Calculated properties

- ZrW2MoN2 (P4mm, No. 99), (110) surface plane, film thickness 6.4 Å: HSE12+SOC work function Φ 3.80 eV